DFT results

Crystal	System	Method	Remark	Result
clean Si-Co-Si trilayer-terminated CoSi<sub>2</sub>(111)	Cl atom (bonded to Si of the surface) of reacted WOCl4 (split into Cl2OW (on Co and Si), Cl (on Si) and Cl (on Co and Si)), at a coverage of 0.91/nm²	r2SCAN on r2SCAN+rVV10 geometries	other products may be lower	Bader effective charge of chlorine in the ground state -0.74 e; Cl Bader charge (core-hole state, incl. hole charge) -0.04 e; extra electrons in the adsorbate's Bader volumes with the core hole relative to the ground state (overestimate of charge transfer) 0.49
Si<sub>0.5</sub>Ge<sub>0.5</sub>(100)-(2×1) with the dangling bond of every dimer atom saturated by one H	Cl atom (in Cl3In; bonded to In, and to Si of the surface) of reacted InCl3 (inserted into a surface Ge-Si bond), at a coverage of 0.82/nm²	r2SCAN on r2SCAN+rVV10 geometries	one random arrangement of the alloy; other products may be lower	Bader effective charge of chlorine in the ground state -0.73 e; Cl Bader charge (core-hole state, incl. hole charge) -0.04 e; extra electrons in the adsorbate's Bader volumes with the core hole relative to the ground state (overestimate of charge transfer) 0.28
clean (010)-oriented NiSi surface (Pnma convention, b shorter than a and c)	Cl atom (bonded to Ge, and to Si of the surface) of intact adsorbed GeCl4, at a coverage of 0.89/nm²	r2SCAN on r2SCAN+rVV10 geometries	the thin slab distorts; the surface is metastable, as it has a lower form; partly dissociated, with a bond stretched by over 18%; at best metastable, as a reacted form is lower	Bader effective charge of chlorine in the ground state -0.65 e; Cl Bader charge (core-hole state, incl. hole charge) -0.07 e; extra electrons in the adsorbate's Bader volumes with the core hole relative to the ground state (overestimate of charge transfer) 0.57
bare, unpassivated (100) MgO	Cl atom (in Cl3Ti; bonded to Ti; Cl-Ti 2.27 Å) of the adsorbed product of the step TiCl4 → TiCl3* + Cl*, at a coverage of 0.71/nm²	r2SCAN on r2SCAN+rVV10 geometries	the product may have lower forms	Bader effective charge of chlorine in the ground state -0.61 e; Cl Bader charge (core-hole state, incl. hole charge) 0.05 e; extra electrons in the adsorbate's Bader volumes with the core hole relative to the ground state (overestimate of charge transfer) 0.23
clean Cu(100)	Cl atom (bonded to 4 Cu of the surface) of reacted SiHCl3 (split into Cl2HSi (on Cu) and Cl (on Cu)), at a coverage of 0.99/nm²	r2SCAN on r2SCAN+rVV10 geometries	other products may be lower	Bader effective charge of chlorine in the ground state -0.56 e; Cl Bader charge (core-hole state, incl. hole charge) -0.05 e; extra electrons in the adsorbate's Bader volumes with the core hole relative to the ground state (overestimate of charge transfer) 0.55
(111)-oriented TiN with O on every N site of the next growth layer and H attached to one of every three such O atoms	Cl atom (in Cl3Ti; bonded to Ti; one of 3 alike) of the adsorbed product of the step O-H* + TiCl4 → O-TiCl3* + HCl, at a coverage of 1.08/nm²	r2SCAN on r2SCAN+rVV10 geometries	an idealized termination; the product may have lower forms	Bader effective charge of chlorine in the ground state -0.52 e; Cl Bader charge (core-hole state, incl. hole charge) 0.04 e; extra electrons in the adsorbate's Bader volumes with the core hole relative to the ground state (overestimate of charge transfer) 0.69
bare Ir(111)	Cl atom (in Cl3Mo; bonded to Mo) of the adsorbed product of the step MoCl4* → MoCl3* + Cl* (earlier: MoCl5 dissociates at its bond to Cl), coverage 0.98 per nm²	r2SCAN on r2SCAN+rVV10 geometries	the product may have lower forms	Bader effective charge of chlorine in the ground state -0.53 e
amorphous HfO2 with 6.7 F per nm²	Cl atom (bonded to Hf of the surface) of reacted HCl (split into Cl (on Hf) and H (on O)), coverage 0.84 per nm²	r2SCAN on r2SCAN+rVV10 geometries	one small patch, and a learned potential made the glass; the surface is metastable, as it has a lower form; other products may be lower	Bader effective charge of chlorine in the ground state -0.70 e; Cl Bader charge (core-hole state, incl. hole charge) 0.07 e; extra electrons in the adsorbate's Bader volumes with the core hole relative to the ground state (overestimate of charge transfer) 0.23
hydroxylated bixbyite In2O3(111), with 3.4 bridging OH per nm²	Cl atom (in AlCl2; bonded to Al) of the adsorbed product of the step O-H* + AlCl3 → O-AlCl2* + HCl, coverage 0.56 per nm²	r2SCAN on r2SCAN+rVV10 geometries	the product may have lower forms	Bader effective charge of chlorine in the ground state -0.81 e; Cl Bader charge (core-hole state, incl. hole charge) 0.03 e; extra electrons in the adsorbate's Bader volumes with the core hole relative to the ground state (overestimate of charge transfer) 0.12
W(110) with half a monolayer of O adsorbed at three-fold hollows in a (2×1) pattern	Cl atom (in ClMoO2; bonded to Mo) of reacted MoO2Cl2 (split into ClMoO2 (on W) and Cl (on W)), at a coverage of 0.88/nm²	r2SCAN on r2SCAN+rVV10 geometries	other products may be lower	Bader effective charge of chlorine in the ground state -0.49 e; Cl Bader charge (core-hole state, incl. hole charge) 0.04 e; extra electrons in the adsorbate's Bader volumes with the core hole relative to the ground state (overestimate of charge transfer) 0.75
bare, unpassivated (10-10) AlN	Cl atom (bonded to 2 Al of the surface) of reacted Si2Cl6 (split into Cl4Si2 (on Al and N) and 2 × Cl (on Al)), at a coverage of 1.08/nm²	r2SCAN on r2SCAN+rVV10 geometries	other products may be lower	Bader effective charge of chlorine in the ground state -0.81 e; Cl Bader charge (core-hole state, incl. hole charge) -0.08 e; extra electrons in the adsorbate's Bader volumes with the core hole relative to the ground state (overestimate of charge transfer) 0.18